formula & space group & system & functional & remark & result \\
\hline
rhombohedral Pb$_{3}$GeS$_{3}$Se & R3m & on the lattice of Pb3SnS3Se & DFT-r2SCAN & - & calculated E$_{g}$ 0.83 eV \\
monoclinic CoInNi$_{4}$ & Pm & - & PET-OMat-S (machine-learned potential) & - & wavenumber of the lowest-lying optical phonon at the Brillouin zone centre (negative if imaginary) 75.40 cm^-1 \\
tetragonal Hf$_{2}$ZrTiO$_{8}$ & P$\bar{4}$2m & +1% biaxial strain in the (001) plane & DFT-PBEsol & without LO-TO splitting & top zone-centre optical mode 723 cm^-1 \\
monoclinic La$_{3}$Ru$_{2}$Ge$_{3}$ & C2/m & -2% biaxial strain in the (010) plane & PET-OMAD-S (machine-learned potential) & - & strain energy 8.391 meV atom⁻¹; mean in-plane stress σ$_{∥}$ (positive = tensile) -3.031 GPa \\
trigonal MgGeTeO$_{6}$ & P312 & - & DFT-r2SCAN & - & bulk modulus K 140 GPa \\
Hf3SeTe5 & P3m1 & - & r²SCAN+D3(BJ) & - & E$_{f}$ -1.08 eV atom⁻¹ \\
AuAsSe4 & C2/c & - & SevenNet-l3i5 (machine-learned potential) & doubtful: it relaxed to a cell whose proportions differ from the given one's by over 8% & wavenumber of the lowest-lying optical phonon at the Brillouin zone centre (negative if imaginary) 24.19 cm^-1 \\
CoGaGe & P4/nmm & -1.2% biaxial strain in the (001) plane & DFT (LDA) & - & calculated E$_{g}$ 0.00 eV \\
tetragonal In$_{4}$AlP$_{3}$Bi$_{2}$ & I$\bar{4}$m2 & - & vdW-DF2 & without LO-TO splitting & top zone-centre optical mode 273 cm^-1 \\
MgSc2N & P63/mmc & +3% biaxial strain in the (0001) plane & DFT-HSE06 & - & calculated E$_{g}$ 0.00 eV \\
Fe6GaTl & P4/mmm & +1.5% biaxial strain in the (001) plane & DFT-r2SCAN & - & near-Fermi-level density of states (DOS, window half-width ≈ 0.2 eV) 0.583 states/eV per atom; spin polarization near the Fermi level -38.84 %; largest local magnetic moment (spin contribution) 2.758 Bohr magnetons; m$_{L}$ (most magnetic element) 0.064 Bohr magnetons; strain energy 2.041 meV atom⁻¹; mean in-plane stress σ$_{∥}$ (positive = tensile) 1.248 GPa \\
trigonal Zr$_{4}$SnSe$_{6}$Te$_{4}$ & P3m1 & - & r²SCAN+rVV10 & - & atomic volume 28.1 Å^3/atom \\